{"formula": "rhombohedral Sb2Se3", "case": "neutral point defect Sb_{Se} (6-fold site), 35-atom cell, Sb-rich", "xc": "DFT-LDA", "remark": "doubtful", "defect formation energy [eV]": 0.84}
{"formula": "Mg2ZnO3", "sg": "P21/m", "case": "neutral O vacancy (next to 3 Mg and 3 Zn), 24-atom cell, from the pure elements", "xc": "PBE+D3(BJ)", "remark": "doubtful: it includes the strain energy of another functional's geometry", "defect formation energy [eV]": 5.08}
{"formula": "Sr2SbCl", "sg": "P3m1", "case": "neutral point defect Va_{Sb}, 36-atom cell, from the pure elements", "xc": "WC", "remark": "doubtful", "defect formation energy [eV]": 3.99}
{"formula": "TiP2S6", "sg": "Fdd2", "case": "neutral Ti interstitial, 36-atom cell, from the pure elements", "xc": "PET-OMat-S (machine-learned potential)", "defect formation energy [eV]": -0.46}
{"formula": "TaW", "sg": "Cmmm", "case": "neutral point defect N_{i}, 32-atom cell, W-rich", "xc": "DFT (PBE)", "defect formation energy [eV]": -0.92}
{"formula": "HfPtSe4", "sg": "P-3m1", "case": "neutral point defect Hf_{Pt}, 24-atom cell, from the pure elements", "xc": "optB88-vdW", "remark": "doubtful: it includes the strain energy of another functional's geometry", "defect formation energy [eV]": -2.50}
{"formula": "In5AlAs6", "sg": "P3m1", "case": "neutral point defect Va_{As} (site 3 of 6), 36-atom cell, from the pure elements", "xc": "r2SCAN meta-GGA", "defect formation energy [eV]": 3.88}
{"formula": "alpha-CsCl", "sg": "Pm-3m", "case": "neutral point defect Va_{Cs}, 32-atom cell, Cl-rich", "xc": "SevenNet-l3i5 (machine-learned potential)", "defect formation energy [eV]": -0.68}
{"formula": "ScIn3O6", "sg": "R3", "case": "neutral In vacancy (site 3 of 3), 30-atom cell, from the pure elements", "xc": "SevenNet-0 (machine-learned potential)", "defect formation energy [eV]": 7.78}
{"formula": "MgCu2GeTe4", "sg": "I-4", "case": "neutral Li interstitial, 32-atom cell, from the pure elements", "xc": "DFT (PBEsol)", "defect formation energy [eV]": -0.86}
{"formula": "HfGe2", "sg": "Cmcm", "case": "neutral Hf vacancy, 30-atom cell, Hf-rich", "xc": "TPSS", "remark": "doubtful: it includes the strain energy of another functional's geometry", "defect formation energy [eV]": 2.32}
{"formula": "In2AlAs3", "sg": "I-4m2", "case": "neutral In vacancy, 30-atom cell, from the pure elements", "xc": "r2SCAN meta-GGA", "defect formation energy [eV]": 4.04}
{"formula": "MnSiO4", "sg": "Cmmm", "case": "neutral O vacancy (next to 1 Mn and 2 Si), 36-atom cell, from the pure elements", "xc": "DFT-LDA", "remark": "doubtful: it includes the strain energy of another functional's geometry", "defect formation energy [eV]": 3.97}
{"formula": "SnPbSi10Ge12", "sg": "P1", "case": "neutral Si vacancy (site 5 of 10), 24-atom cell, from the pure elements", "xc": "DFT (PBE)", "defect formation energy [eV]": 2.06}
{"formula": "Ti3Hf2C2N3", "sg": "R3m", "case": "neutral point defect Va_{N} (site 3 of 3), 40-atom cell, from the pure elements", "xc": "MACE-MPA-0 (machine-learned potential)", "defect formation energy [eV]": 3.29}
{"formula": "Sn2GeSiO8", "sg": "I-4", "case": "neutral point defect Ge_{Sn} (4-fold site), 24-atom cell, from the pure elements", "xc": "DFT (PBEsol)", "defect formation energy [eV]": 1.14}
{"formula": "Al5GaNP2As3", "sg": "Cm", "case": "neutral point defect Va_{As} (site 1 of 3), 36-atom cell, from the pure elements", "xc": "r2SCAN meta-GGA", "defect formation energy [eV]": 3.01}
{"formula": "chi-WCo3", "case": "neutral point defect N_{i}, 24-atom cell, W-rich", "xc": "DFT (PBEsol)", "defect formation energy [eV]": 0.78}
{"formula": "Zr3TiC4", "sg": "Pm-3m", "case": "neutral point defect Va_{Zr}, 32-atom cell, from the pure elements", "xc": "MACE-MPA-0 (machine-learned potential)", "defect formation energy [eV]": 8.25}
{"formula": "ScAl3N4", "sg": "Pm-3m", "case": "neutral point defect Va_{Al}, 32-atom cell, from the pure elements", "xc": "r2SCAN+D3(BJ)-ATM", "defect formation energy [eV]": 7.57}
{"formula": "Zr3S2Se4", "sg": "P-3m1", "case": "neutral point defect Se_{Zr} (next to 6 Se), 36-atom cell, from the pure elements", "xc": "PBE+D3(BJ)", "defect formation energy [eV]": 4.85}
{"formula": "Si3Ge5", "sg": "P-42m", "case": "neutral Ge vacancy (next to 4 Ge), under -1% of biaxial strain in the (001) plane, 32-atom cell, Si-rich", "xc": "MACE-MPA-0 (machine-learned potential)", "defect formation energy [eV]": 2.07}
{"formula": "Ga3PAsSb", "sg": "P3m1", "case": "neutral point defect Va_{As}, 24-atom cell, from the pure elements", "xc": "r2SCAN meta-GGA", "remark": "doubtful: it includes the strain energy of another functional's geometry", "defect formation energy [eV]": 3.47}
{"formula": "TaW2MoN4", "sg": "P3m1", "case": "neutral point defect Va_{Mo}, 32-atom cell, from the pure elements", "xc": "DFT (PBEsol)", "defect formation energy [eV]": 1.36}